{"formula": "Sb2SeS2", "sg": "Pnma", "xc": "DD-RSH-CAM with spin-orbit coupling", "calculated bandgap difference (lowest direct − fundamental, DD-RSH-CAM) [eV]": 0.09}